DFT-r2SCAN gives an In atom (bonded to 5 O; 3.68 Å from the defect) at an O vacancy (charge 0; the missing O was bonded to 3 In and 1 Zn; nearest metals In at 2.0 Å, In at 2.1 Å, In at 2.5 Å, Zn at 2.8 Å and In at 3.0 Å) in amorphous In-Zn oxide (In:Zn = 2:1) (remark: not checked against measurements; a learned potential made the glass; it may ionize in a larger cell; with the core hole its sign may differ) an initial-state In 1s binding-energy shift (relative to its element's mean in the defect-free film) of 0.02 eV and an initial-state In 1s binding-energy shift (relative to the same atom without the defect) of 0.01 eV.
DFT-r2SCAN gives an In atom (bonded to 5 O; 3.12 Å from the defect) at interstitial H (charge -1; as H on metal; nearest metals Ga at 1.6 Å, In at 2.9 Å, In at 3.1 Å, Zn at 3.2 Å and In at 3.3 Å) in amorphous oxide with a metal composition of In:Ga:Zn = 10:1:1 (remark: not checked against measurements; a learned potential made the glass; the structure isn't a minimum in HSE06; usually not the lowest form at this charge; without the cell's charged background, about 0.2 eV higher per unit of positive charge; with the core hole its sign may differ) an initial-state In 1s binding-energy shift (relative to its element's mean in the defect-free film) of 0.08 eV and an initial-state In 1s binding-energy shift (relative to the same atom without the defect) of 0.07 eV.
DFT-r2SCAN gives an In atom (bonded to 5 O; 2.69 Å from the defect) at an O vacancy holding one H (charge +1; as H on metal; the missing O was bonded to 3 In and 1 Ga; nearest metals Ga at 1.9 Å, In at 2.2 Å, In at 2.3 Å, In at 2.7 Å and Zn at 3.0 Å) in amorphous In-Ga-Zn oxide (In:Ga:Zn = 3:1:2) (remark: not checked against measurements; a learned potential made the glass; without the cell's charged background, about 0.2 eV higher per unit of positive charge; with the core hole its sign may differ) an initial-state In 1s binding-energy shift (relative to its element's mean in the defect-free film) of 0.27 eV and an initial-state In 1s binding-energy shift (relative to the same atom without the defect) of -0.06 eV.
DFT-r2SCAN gives an In atom (bonded to 6 O; 3.26 Å from the defect) at interstitial H (charge -1; as a hydroxyl; nearest metals Zn at 2.4 Å, In at 2.6 Å, In at 2.7 Å, In at 3.0 Å and In at 3.3 Å) in amorphous oxide with a metal composition of In:Ga:Zn = 4:1:1 (remark: not checked against measurements; a learned potential made the glass; metals trap two of the electrons, and in HSE06 such forms are almost never as stable as charge +1; includes a lasting rearrangement of the glass; without the cell's charged background, about 0.2 eV higher per unit of positive charge; with the core hole its sign may differ) an initial-state In 1s binding-energy shift (relative to its element's mean in the defect-free film) of -0.31 eV and an initial-state In 1s binding-energy shift (relative to the same atom without the defect) of 0.07 eV.
DFT-r2SCAN predicts that an In atom (bonded to 4 O; to 5 O without the defect; 2.17 Å from the defect) at an O vacancy with one H 2.3 Å away (charge -1; as H on metal; the missing O was bonded to 4 In; the metals nearest to the vacant site are Ga at 1.6 Å, In at 2.2 Å, In at 2.3 Å, In at 2.6 Å and In at 3.7 Å) in amorphous In-Ga mixed oxide with a molar In-to-Ga ratio of 3:1 (remark: not checked against measurements; a learned potential made the glass; it may ionize in a larger cell; metals trap two of the electrons, and in HSE06 such forms are almost never as stable as charge +1; without the cell's charged background, about 0.2 eV higher per unit of positive charge; with the core hole its sign may differ) has an initial-state In 1s binding-energy shift (relative to its element's mean in the defect-free film) of -0.05 eV and an initial-state In 1s binding-energy shift (relative to the same atom without the defect) of 0.22 eV.
DFT-r2SCAN predicts that an In atom (with a share of the trapped electrons; neighbours O at 2.13, 2.29 and 2.35 Å; nearest metal Zn at 2.95 Å; 1.5 Å from the defect) at an O vacancy (charge 0; the missing O was bonded to 2 In and 2 Zn; nearest metals In at 1.5 Å, Zn at 2.0 Å, In at 2.5 Å, Zn at 2.5 Å and Zn at 3.3 Å) in amorphous In-Zn mixed oxide with a molar In-to-Zn ratio of 1:5 (remark: not checked against measurements; a learned potential made the glass; includes a lasting rearrangement of the glass; with the core hole its sign may differ) has an initial-state In 1s binding-energy shift (relative to its element's mean in the defect-free film) of 0.59 eV and an initial-state In 1s binding-energy shift (relative to the same atom without the defect) of 0.59 eV.
DFT-r2SCAN gives an In atom (bonded to 5 O; to 6 O without the defect; 2.60 Å from the defect) at an O vacancy with one H 3.4 Å away (charge -1; as H on metal; the missing O was bonded to 2 In, 1 Ga and 1 Zn; the metals nearest to the vacant site are In at 1.5 Å, In at 1.8 Å, In at 2.6 Å, In at 2.8 Å and Ga at 3.4 Å) in amorphous oxide with a metal composition of In:Ga:Zn = 2:3:1 (remark: not checked against measurements; a learned potential made the glass; metals trap two of the electrons, and in HSE06 such forms are almost never as stable as charge +1; without the cell's charged background, about 0.2 eV higher per unit of positive charge; with the core hole its sign may differ) an initial-state In 1s binding-energy shift (relative to its element's mean in the defect-free film) of 0.12 eV and an initial-state In 1s binding-energy shift (relative to the same atom without the defect) of 0.38 eV.
DFT-r2SCAN predicts that an In atom (bonded to 4 O; to 5 O without the defect; 2.22 Å from the defect) at an O vacancy (charge 0; the missing O was bonded to 2 In and 1 Ga; nearest metals Ga at 1.5 Å, In at 1.7 Å, In at 2.2 Å, Ga at 3.3 Å and Ga at 3.5 Å) in amorphous oxide with a metal composition of In:Ga:Zn = 1:1:2 (remark: not checked against measurements; a learned potential made the glass; with the core hole its sign may differ) has an initial-state In 1s binding-energy shift (relative to its element's mean in the defect-free film) of 0.36 eV and an initial-state In 1s binding-energy shift (relative to the same atom without the defect) of 0.27 eV.
DFT-r2SCAN predicts that an In atom (bonded to 6 O; 3.85 Å from the defect) at interstitial H (charge +1; as a hydroxyl; nearest metals Ga at 2.3 Å, In at 2.4 Å, Ga at 2.6 Å, In at 3.0 Å and In at 3.4 Å) in amorphous In-Ga mixed oxide with a molar In-to-Ga ratio of 2:1 (remark: not checked against measurements; a learned potential made the glass; without the cell's charged background, about 0.2 eV higher per unit of positive charge; with the core hole its sign may differ) has an initial-state In 1s binding-energy shift (relative to its element's mean in the defect-free film) of -0.51 eV and an initial-state In 1s binding-energy shift (relative to the same atom without the defect) of -0.03 eV.
DFT-r2SCAN predicts that an In atom (bonded to 5 O; 3.42 Å from the defect) at an O vacancy (charge +2; the missing O was bonded to 3 In and 1 Zn; nearest metals In at 2.2 Å, In at 2.3 Å, Zn at 2.7 Å, In at 2.7 Å and In at 3.4 Å) in amorphous In-Zn mixed oxide with a molar In-to-Zn ratio of 5:1 (remark: not checked against measurements; a learned potential made the glass; without the cell's charged background, about 0.2 eV higher per unit of positive charge; with the core hole its sign may differ) has an initial-state In 1s binding-energy shift (relative to its element's mean in the defect-free film) of 0.33 eV and an initial-state In 1s binding-energy shift (relative to the same atom without the defect) of 0.21 eV.
DFT-r2SCAN gives an In atom (bonded to 6 O; 2.57 Å from the defect) at interstitial H (charge +1; as a hydroxyl; nearest metals Zn at 2.2 Å, In at 2.6 Å, In at 2.7 Å, In at 2.7 Å and In at 2.9 Å) in amorphous In-Zn mixed oxide with a molar In-to-Zn ratio of 1:1 (remark: not checked against measurements; a learned potential made the glass; without the cell's charged background, about 0.2 eV higher per unit of positive charge; with the core hole its sign may differ) an initial-state In 1s binding-energy shift (relative to its element's mean in the defect-free film) of 0.00 eV and an initial-state In 1s binding-energy shift (relative to the same atom without the defect) of 0.02 eV.
DFT-r2SCAN gives an In atom (bonded to 6 O; 2.91 Å from the defect) at an O vacancy holding one H (charge +1; as H on metal; the missing O was bonded to 1 In and 2 Ga; nearest metals Ga at 1.6 Å, Ga at 2.8 Å, In at 2.8 Å, In at 2.9 Å and Zn at 3.2 Å) in amorphous oxide with a metal composition of In:Ga:Zn = 1:2:1 (remark: not checked against measurements; a learned potential made the glass; without the cell's charged background, about 0.2 eV higher per unit of positive charge; with the core hole its sign may differ) an initial-state In 1s binding-energy shift (relative to its element's mean in the defect-free film) of -0.18 eV and an initial-state In 1s binding-energy shift (relative to the same atom without the defect) of 0.13 eV.